GGA-PBE run on cubic CoPb2TeO6, biaxially strained by +2% in the (001) plane (remark: not the ground state) finished: calculated Eg = 0.00 eV